Calculations on Tc2Ge in No. 139 with r²SCAN yield a theoretical density of 10.68 g cm⁻³, a cohesive energy of the solid of 5.58 eV atom⁻¹ and a DOS at the Fermi level of 0.503 per eV per atom.